Relaxed structures from a DFT study of the reaction O-H* + Hf(NMe2)4 → O-Hf(NMe2)3* + HNMe2 (first ligand exchange) on hydroxylated monoclinic HfO2(-111), with 2.3 terminal OH, 2.3 bridging OH and 2.3 H2O per nm²

They can include metastable forms, forms that only their symmetry keeps from distorting, and reference structures, such as a clean host or a free molecule. Many lattices were held, and may come from another functional. Learned potentials proposed many of the starting structures, and made any amorphous part.

A slab (8 C, 48 H, 37 Hf, 4 N and 84 O atoms), relaxed in r2SCAN+rVV10 with the first 54 atoms held:
181
Lattice="11.8704 0 0 -4.9449 11.0328 0 0 0 30" pbc="T T F"
H 5.781 0.335 6.001
H 0.175 4.016 6.002
H 6.436 7.677 6
H 2.74 1.61 6.149
H 3.403 8.965 6.148
O 3.085 2.509 6.249
H 2.27 3.106 6.204
H 9.008 5.277 6.155
H 8.532 6.772 6.204
O 3.746 9.864 6.249
H 2.93 10.46 6.204
O -2.521 6.178 6.25
O 6.57 0.337 6.549
O 7.226 7.679 6.548
O 0.964 4.016 6.55
H 7.351 2.435 6.778
H 1.745 6.111 6.779
H -3.86 9.795 6.774
O 7.866 3.129 7.224
O 2.26 6.805 7.224
O -3.345 10.486 7.223
O 10.631 0.476 7.784
O 5.026 4.154 7.785
O -0.58 7.831 7.784
O 4.208 0.469 7.934
O -1.398 4.146 7.936
O 4.867 7.824 7.936
Hf 9.511 2.274 8.338
Hf 3.906 5.952 8.338
Hf -1.699 9.63 8.337
Hf 3.778 2.548 8.42
Hf -1.828 6.225 8.42
Hf 4.438 9.903 8.42
O 8.237 0.675 8.486
O 2.632 4.353 8.487
O -2.974 8.031 8.483
Hf 6.253 0.118 8.598
O 1.75 1.951 8.561
Hf 0.649 3.796 8.598
O 8.016 5.628 8.565
Hf 6.913 7.473 8.598
O 2.41 9.307 8.561
Hf 0.501 0.396 8.9
Hf 6.766 4.074 8.9
Hf 1.161 7.751 8.899
O 5.815 2.093 9.198
O 0.21 5.771 9.199
O 6.476 9.449 9.198
O -0.583 2.231 9.48
O 5.682 5.909 9.48
O 0.077 9.586 9.479
O 8.479 3.11 9.806
O 2.873 6.789 9.806
O -2.731 10.466 9.805
O 4.403 10.179 10.448
O 3.741 2.86 10.469
O -1.872 6.518 10.45
O 6.614 0.164 10.836
O 1.019 3.848 10.838
O 7.266 7.516 10.842
O 0.214 0.293 11.022
O 6.464 3.973 11.021
O 0.858 7.636 11.023
Hf -0.137 5.669 11.348
Hf 6.126 9.344 11.34
Hf 5.455 2.004 11.368
O 4.206 0.414 11.587
Hf -0.263 2.299 11.595
O -1.408 4.094 11.594
Hf 0.39 9.646 11.628
Hf 5.987 5.976 11.664
O 4.872 7.762 11.654
O 9.645 1.686 11.807
Hf 8.497 3.483 11.796
O 4.038 5.359 11.807
Hf 2.903 7.146 11.821
O -1.572 9.035 11.802
Hf -2.685 10.843 11.807
Hf 8.386 0.106 12.005
Hf -2.826 7.447 12.022
Hf 2.8 3.781 12.061
O 1.793 1.82 12.38
O 8.013 5.482 12.382
O 2.436 9.139 12.366
O 7.217 1.949 12.569
O 1.629 5.613 12.589
O -3.974 9.288 12.572
O -1.117 6.595 12.907
O 5.195 10.273 12.905
O 4.532 2.934 12.979
O -0.209 2.696 13.582
O 0.404 10 13.631
O 5.969 6.231 13.726
O 8.764 3.551 13.922
O -2.349 10.904 13.932
O 3.244 7.171 14.012
O 8.04 0.013 14.078
O 2.475 3.721 14.228
O -3.241 7.32 14.173
Hf 1.485 1.714 14.472
Hf 7.715 5.339 14.493
Hf 2.116 9.073 14.481
O 0.249 0.149 14.718
Hf -3.591 9.337 14.726
Hf 7.585 1.91 14.812
O 0.002 5.088 14.844
Hf 1.961 5.65 14.842
O 0.885 7.478 14.84
Hf -1.157 6.896 14.92
Hf 5.15 10.644 14.896
O 5.603 1.398 14.999
Hf -1.294 3.527 15.021
Hf 4.481 3.193 15.061
O 6.522 3.756 15.137
O 6.328 8.777 15.053
Hf 4.954 7.291 15.238
Hf -0.62 10.83 15.202
O 9.689 1.657 15.331
O -1.593 8.892 15.317
O 3.908 9.116 15.497
O 3.204 1.627 15.56
O 9.479 5.305 15.586
O 4.074 5.278 15.756
O 1.147 9.972 16.124
O 0.313 2.625 16.165
O 6.669 6.186 16.253
H 1.719 10.693 16.516
H 0.792 3.334 16.629
O 7.584 1.063 16.695
H 2.564 7.505 16.809
O 1.443 5.367 16.865
H 7.29 6.571 16.885
O -3.666 9.725 16.874
H 11.134 0.892 16.965
H 8.455 0.98 17.096
O -0.59 6.955 17.128
H 6.748 10.481 17.135
O 5.892 11.001 17.064
H 0.21 6.326 17.169
H -2.291 10.289 17.242
H 7.924 3.829 17.258
H -0.236 7.85 17.252
O -1.309 10.561 17.344
H -3.526 8.94 17.416
H 5.372 1.232 17.546
N 4.539 3.194 17.533
H 2.48 3.668 17.49
H 2.116 5.504 17.54
N 4.57 7.323 17.495
H 2.798 1.977 17.745
C 3.166 7.701 17.7
H 6.437 8.289 17.727
Hf 5.244 5.238 17.82
H 3.657 0.332 17.878
H 3.07 8.775 17.887
C 3.158 2.982 17.99
C 5.371 2.149 18.14
H 9.105 4.849 18.102
H 6.418 2.437 18.2
C 8.184 4.258 18.23
C 5.482 8.202 18.249
H 5.076 9.214 18.32
H 2.678 7.158 18.515
N 7.087 5.048 18.759
H 8.421 3.413 18.902
H 3.063 3.135 19.07
H 5.021 1.897 19.152
H 5.689 7.844 19.265
N 4.359 5.486 19.694
C 7.478 5.583 20.049
H 8.38 6.214 19.962
H 3.768 7.508 20.023
H 5.096 3.533 20.094
H 6.682 6.189 20.483
C 3.86 6.557 20.537
C 4.58 4.353 20.589
H 7.727 4.782 20.765
H 3.635 3.97 21.006
H 2.873 6.309 20.962
H 5.206 4.649 21.445
H 4.534 6.72 21.396

A slab (8 C, 48 H, 37 Hf, 4 N and 84 O atoms), relaxed in r2SCAN+rVV10 with the first 54 atoms held:
181
Lattice="11.8704 0 0 -4.9449 11.0328 0 0 0 30" pbc="T T F"
H 5.781 0.335 6.001
H 0.175 4.016 6.002
H 6.436 7.677 6
H 2.74 1.61 6.149
H 3.403 8.965 6.148
O 3.085 2.509 6.249
H 2.27 3.106 6.204
H 9.008 5.277 6.155
H 8.532 6.772 6.204
O 3.746 9.864 6.249
H 2.93 10.46 6.204
O -2.521 6.178 6.25
O 6.57 0.337 6.549
O 7.226 7.679 6.548
O 0.964 4.016 6.55
H 7.351 2.435 6.778
H 1.745 6.111 6.779
H -3.86 9.795 6.774
O 7.866 3.129 7.224
O 2.26 6.805 7.224
O -3.345 10.486 7.223
O 10.631 0.476 7.784
O 5.026 4.154 7.785
O -0.58 7.831 7.784
O 4.208 0.469 7.934
O -1.398 4.146 7.936
O 4.867 7.824 7.936
Hf 9.511 2.274 8.338
Hf 3.906 5.952 8.338
Hf -1.699 9.63 8.337
Hf 3.778 2.548 8.42
Hf -1.828 6.225 8.42
Hf 4.438 9.903 8.42
O 8.237 0.675 8.486
O 2.632 4.353 8.487
O -2.974 8.031 8.483
Hf 6.253 0.118 8.598
O 1.75 1.951 8.561
Hf 0.649 3.796 8.598
O 8.016 5.628 8.565
Hf 6.913 7.473 8.598
O 2.41 9.307 8.561
Hf 0.501 0.396 8.9
Hf 6.766 4.074 8.9
Hf 1.161 7.751 8.899
O 5.815 2.093 9.198
O 0.21 5.771 9.199
O 6.476 9.449 9.198
O -0.583 2.231 9.48
O 5.682 5.909 9.48
O 0.077 9.586 9.479
O 8.479 3.11 9.806
O 2.873 6.789 9.806
O -2.731 10.466 9.805
O -1.871 6.513 10.449
O 4.4 10.18 10.447
O 3.738 2.846 10.471
O 6.614 0.163 10.84
O 1.016 3.846 10.84
O 7.264 7.52 10.833
O 0.212 0.294 11.02
O 6.464 3.965 11.02
O 0.86 7.633 11.024
Hf -0.138 5.669 11.348
Hf 6.124 9.344 11.337
Hf 5.458 1.999 11.37
O 4.209 0.411 11.599
Hf -0.267 2.297 11.595
O -1.412 4.096 11.612
Hf 5.991 5.969 11.644
Hf 0.39 9.641 11.637
O 4.872 7.762 11.654
O 9.636 1.694 11.813
Hf 8.49 3.495 11.809
O 4.032 5.352 11.784
Hf 2.908 7.143 11.823
O -1.572 9.033 11.801
Hf -2.684 10.841 11.806
Hf 8.384 0.106 12.008
Hf -2.83 7.44 12.018
Hf 2.806 3.774 12.059
O 1.791 1.814 12.384
O 8.008 5.494 12.379
O 2.438 9.132 12.377
O 7.212 1.948 12.589
O 1.629 5.608 12.592
O -3.973 9.289 12.563
O -1.113 6.605 12.905
O 5.19 10.283 12.896
O 4.548 2.937 12.982
O -0.218 2.681 13.582
O 0.404 9.981 13.642
O 5.929 6.187 13.686
O -2.351 10.901 13.938
O 8.71 3.568 13.95
O 3.243 7.154 14.024
O 8.038 -0.001 14.085
O 2.475 3.707 14.225
O -3.234 7.318 14.162
Hf 1.474 1.71 14.478
Hf 7.66 5.396 14.548
Hf 2.124 9.055 14.498
O 0.243 0.153 14.727
Hf -3.595 9.336 14.718
Hf 7.582 1.905 14.82
O -0.019 5.082 14.803
Hf 1.944 5.64 14.815
Hf -1.168 6.889 14.919
O 0.88 7.465 14.857
Hf 5.138 10.629 14.888
O 5.602 1.385 14.99
Hf -1.314 3.522 15.007
O 6.308 8.804 14.964
Hf 4.465 3.155 15.074
Hf 5.005 7.284 15.23
Hf -0.625 10.809 15.212
O 9.68 1.657 15.32
O -1.592 8.882 15.318
O 6.535 3.76 15.353
O 3.902 9.101 15.548
O 3.184 1.618 15.595
O 9.473 5.294 15.637
O 4.1 5.226 15.772
O 6.695 6.305 16.148
O 1.127 9.943 16.137
O 0.298 2.64 16.165
H 1.714 10.661 16.523
H 0.781 3.365 16.607
O 7.617 0.968 16.68
O 1.411 5.294 16.829
H 11.158 0.895 16.938
H 2.602 7.359 16.92
O -3.694 9.674 16.858
H 8.495 0.791 17.032
H 0.21 6.293 17.149
O -0.577 6.938 17.134
H 6.732 10.472 17.133
O 5.892 11.014 17.06
H 8.334 5.219 17.206
H -0.198 7.826 17.236
H -2.33 10.225 17.229
H -3.604 8.84 17.336
O -1.366 10.565 17.343
N 4.651 3.167 17.443
H 2.619 3.736 17.512
Hf 5.57 5.165 17.458
H 2.102 5.446 17.479
N 4.651 7.188 17.485
H 5.32 1.148 17.589
H 8.491 2.905 17.677
H 6.485 8.179 17.653
H 3.51 0.378 17.803
C 3.246 7.46 17.798
H 2.902 2.107 18.035
H 6.521 2.312 17.984
C 5.454 2.121 18.071
C 3.327 3.121 18.06
N 7.95 4.905 18.103
H 3.114 8.495 18.128
H 5.093 9.166 18.086
C 5.522 8.164 18.158
C 8.721 3.687 18.404
H 9.799 3.903 18.378
H 2.831 6.807 18.578
H 7.83 6.898 18.786
H -2.45 6.134 19.021
H 5.199 2.009 19.131
H 3.355 3.455 19.108
C 8.336 5.97 19.052
H 5.694 7.938 19.216
H 8.479 3.31 19.4
N 5.281 5.291 19.546
H 6.496 3.568 19.798
H 4.109 7.007 19.989
H 8.034 5.695 20.062
C 5.856 4.238 20.367
C 4.561 6.146 20.467
H 5.08 3.618 20.849
H 3.756 5.592 20.983
H 6.462 4.658 21.189
H 5.228 6.527 21.262

A slab (8 C, 48 H, 37 Hf, 4 N and 84 O atoms), relaxed in r2SCAN+rVV10 with the first 54 atoms held:
181
Lattice="11.8704 0 0 -4.9449 11.0328 0 0 0 30" pbc="T T F"
H 5.781 0.335 6.001
H 0.175 4.016 6.002
H 6.436 7.677 6
H 2.74 1.61 6.149
H 3.403 8.965 6.148
O 3.085 2.509 6.249
H 2.27 3.106 6.204
H 9.008 5.277 6.155
H 8.532 6.772 6.205
O 3.746 9.864 6.249
H 2.931 10.46 6.204
O -2.521 6.178 6.25
O 6.57 0.337 6.549
O 7.226 7.679 6.548
O 0.965 4.016 6.55
H 7.351 2.435 6.778
H 1.745 6.111 6.779
H -3.86 9.795 6.774
O 7.866 3.129 7.224
O 2.26 6.805 7.224
O -3.345 10.486 7.223
O 10.631 0.476 7.784
O 5.025 4.154 7.785
O -0.58 7.831 7.784
O 4.208 0.469 7.934
O -1.397 4.146 7.936
O 4.867 7.824 7.936
Hf 9.511 2.274 8.338
Hf 3.906 5.952 8.338
Hf -1.699 9.63 8.337
Hf 3.778 2.548 8.42
Hf -1.828 6.225 8.42
Hf 4.438 9.903 8.42
O 8.237 0.675 8.486
O 2.632 4.353 8.487
O -2.974 8.031 8.483
Hf 6.253 0.118 8.598
O 1.75 1.951 8.561
Hf 0.649 3.796 8.598
O 8.016 5.628 8.565
Hf 6.913 7.473 8.598
O 2.41 9.307 8.561
Hf 0.501 0.396 8.899
Hf 6.766 4.074 8.9
Hf 1.161 7.751 8.899
O 5.815 2.093 9.198
O 0.21 5.771 9.199
O 6.476 9.449 9.198
O -0.583 2.231 9.48
O 5.682 5.909 9.48
O 0.077 9.586 9.479
O 8.479 3.11 9.806
O 2.873 6.789 9.806
O -2.731 10.466 9.805
O 3.74 2.844 10.458
O -1.865 6.525 10.463
O 4.399 10.203 10.456
O 6.616 0.167 10.833
O 1.011 3.852 10.843
O 7.279 7.514 10.841
O 0.203 0.292 11.021
O 6.469 3.967 11.021
O 0.867 7.644 11.023
Hf 5.465 1.993 11.357
Hf -0.155 5.679 11.363
Hf 6.126 9.353 11.357
O 4.204 0.414 11.601
Hf -0.268 2.298 11.621
O -1.403 4.091 11.602
Hf 6 5.969 11.613
O 4.867 7.769 11.599
Hf 0.393 9.651 11.615
O 9.644 1.688 11.814
Hf 8.508 3.484 11.814
O 4.03 5.363 11.803
Hf 2.91 7.172 11.799
O -1.562 9.037 11.814
Hf -2.703 10.838 11.808
Hf 8.392 0.102 12.037
Hf 2.791 3.769 12.031
Hf -2.814 7.452 12.051
O 1.763 1.81 12.381
O 8.029 5.481 12.395
O 2.429 9.167 12.383
O 7.231 1.936 12.575
O 1.626 5.617 12.593
O -3.972 9.289 12.564
O 4.51 2.926 12.939
O 5.167 10.29 12.928
O -1.089 6.59 12.957
O -0.249 2.656 13.641
O 5.988 6.286 13.627
O 0.419 10.011 13.624
O 3.224 7.232 13.919
O -2.385 10.916 13.931
O 8.829 3.542 13.952
O 2.428 3.672 14.183
O -3.189 7.343 14.185
O 3.089 11.029 14.185
Hf 1.475 1.692 14.508
Hf 7.734 5.383 14.52
Hf 2.137 9.066 14.511
Hf 1.985 5.657 14.724
O 0.232 0.123 14.847
Hf 7.591 1.969 14.803
O 6.243 8.76 14.843
Hf -3.622 9.315 14.798
O 5.601 1.42 14.906
O 6.491 3.819 14.877
O 0.903 7.491 14.873
Hf 4.464 3.222 14.976
O 0.03 5.082 14.992
Hf -1.15 6.907 15.022
Hf 5.126 10.574 14.967
Hf -1.282 3.498 15.131
Hf 4.984 7.187 15.091
Hf -0.627 10.861 15.093
O -1.572 8.987 15.398
O 9.633 1.61 15.467
O 3.957 5.313 15.501
O 3.215 1.631 15.629
O 9.482 5.308 15.616
O 3.871 8.974 15.633
O 0.393 2.576 16.186
O 6.638 6.361 16.176
O 1.051 10.011 16.177
H 7.15 7.093 16.583
H 1.561 10.714 16.623
H 0.915 3.189 16.72
O 7.261 1.71 16.848
O -3.965 8.954 16.796
O 1.635 5.532 16.948
H -0.033 7.907 17.018
O -0.518 7.073 17.134
H 6.635 9.883 17.145
O 5.838 10.52 17.128
H 5.953 2.631 17.196
O 5.137 3.231 17.156
H 0.802 6.061 17.175
H 11.165 0.367 17.268
H 5.482 4.125 17.297
H 8.047 1.731 17.404
H 10.025 3.623 17.494
H -3.24 8.847 17.464
H 2.317 5.769 17.589
H 7.871 4.746 17.854
H -1.926 10.708 17.933
H -0.462 9.712 18.094
H 1.533 8.339 18.215
H -0.419 4.174 18.43
C -1.503 4.03 18.484
C -1.376 10.022 18.612
C 8.255 5.05 18.843
N -2.184 5.236 18.812
H 2.762 7.238 18.87
N -2.184 8.88 19.001
H 7.747 5.982 19.119
C 1.848 7.819 19.126
H 10.168 3.204 19.192
H -3.963 10.011 19.25
Hf -1.242 7.009 19.289
H -1.071 10.633 19.479
H 7.95 4.278 19.571
N 0.809 6.99 19.692
H 2.197 8.591 19.833
C -3.31 9.325 19.813
H 7.956 8.473 20.133
H 2.168 5.634 20.589
H -2.979 9.862 20.715
C 1.329 6.3 20.86
H 0.554 5.69 21.33
N -1.803 6.85 21.269
H 9.236 4.931 21.369
H 1.715 7.001 21.619
H -0.948 8.75 21.599
C -2.393 5.771 22.023
C -1.419 7.93 22.156
H 8.552 6.084 22.538
H -2.283 8.35 22.697
H -1.71 5.402 22.81
H -0.696 7.593 22.918

A slab (8 C, 48 H, 37 Hf, 4 N and 84 O atoms), relaxed in r2SCAN+rVV10 with the first 54 atoms held:
181
Lattice="11.8704 0 0 -4.9449 11.0328 0 0 0 30" pbc="T T F"
H 5.781 0.335 6.001
H 0.175 4.016 6.002
H 6.436 7.677 6
H 2.74 1.61 6.149
H 3.403 8.965 6.148
O 3.085 2.509 6.249
H 2.27 3.106 6.204
H 9.008 5.277 6.155
H 8.532 6.772 6.205
O 3.746 9.864 6.249
H 2.931 10.46 6.204
O -2.521 6.178 6.25
O 6.57 0.337 6.549
O 7.226 7.679 6.548
O 0.965 4.016 6.55
H 7.351 2.435 6.778
H 1.745 6.111 6.779
H -3.86 9.795 6.774
O 7.866 3.129 7.224
O 2.26 6.805 7.224
O -3.345 10.486 7.223
O 10.631 0.476 7.784
O 5.025 4.154 7.785
O -0.58 7.831 7.784
O 4.208 0.469 7.934
O -1.397 4.146 7.936
O 4.867 7.824 7.936
Hf 9.511 2.274 8.338
Hf 3.906 5.952 8.338
Hf -1.699 9.63 8.337
Hf 3.778 2.548 8.42
Hf -1.828 6.225 8.42
Hf 4.438 9.903 8.42
O 8.237 0.675 8.486
O 2.632 4.353 8.487
O -2.974 8.031 8.483
Hf 6.253 0.118 8.598
O 1.75 1.951 8.561
Hf 0.649 3.796 8.598
O 8.016 5.628 8.565
Hf 6.913 7.473 8.598
O 2.41 9.307 8.561
Hf 0.501 0.396 8.899
Hf 6.766 4.074 8.9
Hf 1.161 7.751 8.899
O 5.815 2.093 9.198
O 0.21 5.771 9.199
O 6.476 9.449 9.198
O -0.583 2.231 9.48
O 5.682 5.909 9.48
O 0.077 9.586 9.479
O 8.479 3.11 9.806
O 2.873 6.789 9.806
O -2.731 10.466 9.805
O 3.739 2.84 10.46
O -1.868 6.52 10.463
O 4.398 10.2 10.456
O 6.615 0.168 10.834
O 1.009 3.851 10.843
O 7.279 7.513 10.842
O 0.203 0.291 11.02
O 6.469 3.966 11.021
O 0.866 7.642 11.022
Hf 5.464 1.993 11.36
Hf -0.155 5.678 11.362
Hf 6.126 9.353 11.357
O 4.205 0.414 11.609
Hf -0.269 2.297 11.621
O -1.404 4.091 11.609
Hf 6 5.968 11.615
O 4.87 7.769 11.605
Hf 0.393 9.648 11.612
O 9.642 1.688 11.811
Hf 8.506 3.485 11.815
O 4.029 5.361 11.797
Hf 2.912 7.171 11.799
O -1.565 9.036 11.809
Hf -2.704 10.837 11.807
Hf 8.392 0.102 12.035
Hf 2.791 3.767 12.033
Hf -2.814 7.45 12.054
O 1.761 1.809 12.382
O 8.025 5.48 12.402
O 2.431 9.166 12.379
O 7.23 1.938 12.576
O 1.627 5.615 12.591
O -3.972 9.289 12.565
O 4.516 2.938 12.944
O 5.169 10.294 12.926
O -1.087 6.592 12.956
O -0.255 2.648 13.641
O 5.976 6.263 13.633
O 0.416 9.987 13.62
O 3.222 7.232 13.917
O -2.388 10.92 13.932
O 8.81 3.539 13.956
O 2.424 3.663 14.183
O -3.192 7.34 14.185
O 3.088 11.022 14.181
Hf 1.472 1.693 14.511
Hf 7.724 5.382 14.536
Hf 2.138 9.059 14.509
Hf 1.983 5.653 14.717
Hf 7.584 1.96 14.801
O 6.239 8.76 14.832
Hf -3.625 9.314 14.795
O 0.23 0.124 14.854
O 5.594 1.405 14.861
O 0.906 7.484 14.884
Hf 4.473 3.232 14.984
O 6.487 3.809 14.952
O 0.026 5.075 14.982
Hf -1.152 6.902 15.021
Hf 5.123 10.57 14.966
Hf -1.29 3.495 15.128
Hf 4.985 7.18 15.1
Hf -0.627 10.852 15.077
O -1.577 8.984 15.393
O 9.624 1.608 15.47
O 3.948 5.309 15.485
O 9.482 5.305 15.614
O 3.871 8.97 15.635
O 3.208 1.628 15.65
O 0.385 2.584 16.19
O 6.659 6.396 16.16
O 1.05 10.016 16.172
H 7.166 7.133 16.564
H 1.567 10.725 16.602
H 0.897 3.23 16.696
O 7.245 1.64 16.843
O -3.966 8.963 16.797
O 1.637 5.486 16.947
H -0.007 7.878 17.011
O -0.52 7.061 17.126
H 6.63 9.887 17.149
O 5.831 10.522 17.13
H 5.949 2.517 17.191
O 5.054 3.001 17.18
H 0.812 6.016 17.186
H 11.156 0.37 17.266
H 8.03 1.679 17.4
H 9.991 3.617 17.504
H -3.242 8.848 17.463
H 4.426 2.392 17.588
H 2.331 5.722 17.576
H 7.833 4.758 17.866
H -1.935 10.702 17.941
H -0.467 9.707 18.07
H 1.511 8.377 18.198
C -1.552 4.017 18.501
H -0.462 4.129 18.474
C -1.371 10.013 18.607
C 8.227 5.093 18.839
N -2.206 5.243 18.811
H 2.765 7.269 18.785
N -2.172 8.87 19.002
H 7.74 6.048 19.071
C 1.851 7.828 19.083
H 10.079 3.2 19.207
Hf -1.23 6.994 19.279
H -3.95 9.996 19.281
H -1.051 10.617 19.475
H 7.9 4.363 19.6
N 0.832 6.971 19.642
H 2.207 8.579 19.809
C -3.287 9.309 19.831
H 7.986 8.455 20.156
H 2.219 5.599 20.474
H -2.944 9.841 20.733
C 1.379 6.251 20.778
H 0.617 5.622 21.245
N -1.733 6.846 21.276
H 9.269 4.945 21.395
H 1.774 6.931 21.552
H -0.841 8.733 21.581
C -2.313 5.772 22.046
C -1.305 7.919 22.152
H 8.662 6.1 22.603
H -2.146 8.35 22.721
H -1.606 5.381 22.8
H -0.563 7.571 22.891

A slab (8 C, 48 H, 37 Hf, 4 N and 84 O atoms), relaxed in r2SCAN+rVV10 with the first 54 atoms held:
181
Lattice="11.8704 0 0 -4.9449 11.0328 0 0 0 30" pbc="T T F"
H 5.781 0.335 6.001
H 0.175 4.016 6.002
H 6.436 7.677 6
H 2.74 1.61 6.149
H 3.403 8.965 6.148
O 3.085 2.509 6.249
H 2.27 3.106 6.204
H 9.008 5.277 6.155
H 8.532 6.772 6.205
O 3.746 9.864 6.249
H 2.931 10.46 6.204
O -2.521 6.178 6.25
O 6.57 0.337 6.549
O 7.226 7.679 6.548
O 0.965 4.016 6.55
H 7.351 2.435 6.778
H 1.745 6.111 6.779
H -3.86 9.795 6.774
O 7.866 3.129 7.224
O 2.26 6.805 7.224
O -3.345 10.486 7.223
O 10.631 0.476 7.784
O 5.025 4.154 7.785
O -0.58 7.831 7.784
O 4.208 0.469 7.934
O -1.397 4.146 7.936
O 4.867 7.824 7.936
Hf 9.511 2.274 8.338
Hf 3.906 5.952 8.338
Hf -1.699 9.63 8.337
Hf 3.778 2.548 8.42
Hf -1.828 6.225 8.42
Hf 4.438 9.903 8.42
O 8.237 0.675 8.486
O 2.632 4.353 8.487
O -2.974 8.031 8.483
Hf 6.253 0.118 8.598
O 1.75 1.951 8.561
Hf 0.649 3.796 8.598
O 8.016 5.628 8.565
Hf 6.913 7.473 8.598
O 2.41 9.307 8.561
Hf 0.501 0.396 8.899
Hf 6.766 4.074 8.9
Hf 1.161 7.751 8.899
O 5.815 2.093 9.198
O 0.21 5.771 9.199
O 6.476 9.449 9.198
O -0.583 2.231 9.48
O 5.682 5.909 9.48
O 0.077 9.586 9.479
O 8.479 3.11 9.806
O 2.873 6.789 9.806
O -2.731 10.466 9.805
O 3.738 2.849 10.455
O -1.866 6.534 10.464
O 4.401 10.198 10.458
O 6.619 0.158 10.832
O 1.012 3.857 10.841
O 7.28 7.519 10.845
O 0.204 0.288 11.021
O 6.471 3.972 11.021
O 0.87 7.644 11.025
Hf 5.462 1.994 11.348
Hf -0.158 5.686 11.376
Hf 6.129 9.347 11.356
O 4.208 0.414 11.604
Hf -0.267 2.299 11.606
O -1.407 4.09 11.586
Hf 6.002 5.977 11.617
O 4.862 7.771 11.607
Hf 0.397 9.646 11.612
O 9.646 1.682 11.815
Hf 8.507 3.487 11.805
O 4.033 5.367 11.814
Hf 2.905 7.163 11.815
O -1.563 9.043 11.817
Hf -2.702 10.842 11.805
Hf 8.394 0.094 12.035
Hf 2.78 3.783 12.035
Hf -2.797 7.447 12.067
O 1.764 1.817 12.372
O 8.03 5.487 12.397
O 2.432 9.159 12.402
O 7.232 1.93 12.561
O 1.618 5.62 12.616
O -3.972 9.287 12.58
O 4.506 2.928 12.921
O 5.175 10.279 12.936
O -1.094 6.589 12.961
O -0.237 2.677 13.615
O 6.007 6.329 13.631
O 0.42 9.986 13.623
O 8.835 3.532 13.92
O -2.395 10.94 13.917
O 3.203 7.225 13.957
O 8.043 -0.001 14.185
O 2.429 3.68 14.182
O -3.175 7.348 14.227
Hf 1.48 1.713 14.5
Hf 7.745 5.383 14.517
Hf 2.123 9.059 14.535
Hf 7.598 1.972 14.769
O 6.503 3.821 14.826
Hf 1.953 5.65 14.805
Hf -3.617 9.341 14.785
O 0.229 0.151 14.852
O 5.614 1.43 14.874
Hf 4.479 3.224 14.944
O 6.258 8.774 14.91
O 0.007 5.1 15.013
O 0.905 7.486 14.996
Hf 5.131 10.58 14.966
Hf -1.284 3.492 15.092
Hf -1.16 6.91 15.104
Hf 4.986 7.185 15.104
Hf -0.623 10.877 15.068
O -1.588 9.053 15.411
O 9.64 1.629 15.482
O 4.024 5.296 15.473
O 3.227 1.64 15.62
O 9.463 5.241 15.639
O 3.878 8.992 15.633
O 0.398 2.647 16.179
O 6.642 6.326 16.193
O 1.04 10.072 16.179
H 0.95 3.383 16.522
H 7.162 7.033 16.622
H 1.547 10.803 16.582
O 7.274 1.716 16.826
O -3.935 9.06 16.834
H 2.874 4.845 16.901
O 1.91 5.018 16.947
H 6.025 2.668 17.138
O 5.205 3.266 17.1
O -0.997 7.088 17.148
H 11.151 0.471 17.222
H 5.537 4.17 17.209
H 6.645 9.998 17.19
O 5.838 10.609 17.151
H -0.657 7.975 17.317
H 8.08 1.716 17.352
H -3.128 8.979 17.355
H 2.768 8.753 17.648
H 1.855 2.435 18.226
H -0.395 5.987 18.18
H 1.412 7.801 18.221
H -0.261 3.541 18.302
H 5.082 8.07 18.272
H 3.511 1.856 18.355
C 2.413 8.173 18.506
N 3.302 7.068 18.819
C 2.709 2.368 18.905
H -1.794 4.206 18.913
C -0.711 4.155 19.085
N -0.122 5.505 19.08
C 4.65 7.492 19.105
Hf 2.159 5.439 19.163
H 5.295 6.627 19.287
N 3.131 3.675 19.361
H 2.279 8.867 19.355
H 5.142 3.137 19.701
H 2.419 1.726 19.756
H -1.836 6.432 19.91
H 4.698 8.148 19.991
H -0.535 3.673 20.051
C -0.762 6.34 20.114
H -0.32 7.339 20.105
C 4.286 3.578 20.232
H 4.579 4.565 20.603
H 4.076 2.945 21.11
H -0.606 5.903 21.101
N 2.039 5.698 21.217
H 2.451 7.757 21.287
H 1.651 3.664 21.588
C 2.14 6.942 21.945
C 1.685 4.622 22.117
H 1.183 7.233 22.415
H 0.702 4.777 22.6
H 2.878 6.872 22.763
H 2.417 4.524 22.937
